[r2SCAN meta-GGA] orthorhombic Sc5Pt6Al in Immm, orthorhombic: colour CIELAB (L*) = 76, colour CIELAB (a*) = 4, colour CIELAB (b*) = 32, colour CIELAB (C*) = 32
[r2SCAN meta-GGA] tetragonal Sr2Pt3AgGa4 in P-4m2, tetragonal: colour CIELAB (L*) = 83, colour CIELAB (a*) = 0.00, colour CIELAB (b*) = 2, colour CIELAB (C*) = 2
[r2SCAN meta-GGA] monoclinic Sc2Ni2Zn in C2/c, monoclinic: colour CIELAB (L*) = 79, colour CIELAB (a*) = 0.00, colour CIELAB (b*) = 2, colour CIELAB (C*) = 2
[r2SCAN meta-GGA] cubic MgTi3N in Pm-3m, cubic: colour CIELAB (L*) = 79, colour CIELAB (a*) = -2, colour CIELAB (b*) = 8, colour CIELAB (C*) = 9
[r2SCAN meta-GGA] Sc5HfZr2 in Pbam: colour CIELAB (L*) = 77, colour CIELAB (a*) = 1, colour CIELAB (b*) = 3, colour CIELAB (C*) = 3
[r2SCAN meta-GGA] orthorhombic FeCo2 in Cmcm, orthorhombic: colour CIELAB (L*) = 77, colour CIELAB (a*) = 1, colour CIELAB (b*) = -1, colour CIELAB (C*) = 1
[r2SCAN meta-GGA] LaPdSi2 in Cmcm: colour CIELAB (L*) = 76, colour CIELAB (a*) = 1, colour CIELAB (b*) = 4, colour CIELAB (C*) = 4
[r2SCAN meta-GGA] C15 HoAl2: colour CIELAB (L*) = 84, colour CIELAB (a*) = -3, colour CIELAB (b*) = 5, colour CIELAB (C*) = 6